When Zn4HgO5 [I4/m] is calculated with r²SCAN, the formation energy from the elements is -1.20 eV atom⁻¹. We ran HSE on NbCoO3 [R-3] (remark: not the ground state) and found that its magnetization M is 0.40 μ_B/atom. We ran HSE on CuAgF6 [R-3] and found that its calculated VBM–CBM gap is 2.46 eV. We ran r2SCAN+SOC on PtLaAs [P63/mmc] and found that its formation energy from the elements is -1.45 eV atom⁻¹. When AlGe2Sb [I-42d] ((001)-plane biaxial strain: +1.6%, cell clamped out of plane) is calculated with optB86b-vdW, the elastic strain energy is 4.873 meV atom⁻¹ and the average in-plane stress (tensile positive) is 1.756 GPa. We ran r²SCAN on La2Ag3Al [Cm] and found that its electron-phonon coupling strength λ is 0.501 and its electron MFP at room temperature is 3.720 nm. We ran HSE on ZrHfCa2SbP3 [Pm] (at a pressure of 4 GPa) and found that its DOS near EF (about ±0.2 eV) is 0.112 states/eV per atom. When Ni3PdSi4 [Amm2] is calculated with GGA-PBEsol, the formation energy from the elements is -0.53 eV atom⁻¹. When AgSbO3 [C2/m] is calculated with GW (G0W0@HSE06), the calculated VBM–CBM gap is 2.34 eV. Measurements on AgSbO3 (phase not stated) find a band gap of 2.3 eV. We ran GGA-PBEsol on Cs2AgAlCl6 [Fm-3m] and found that its mean atomic volume is 25.7 Å^3/atom. When Ti5W [P4/mmm] is calculated with HISS, the DOS near EF (about ±0.2 eV) is 1.169 states/eV per atom. When Hf2Ba3S7 [I4/mmm] is calculated with revTPSS (remark: doubtful: it includes the strain energy of another functional's geometry), the formation energy from the elements is -2.00 eV atom⁻¹.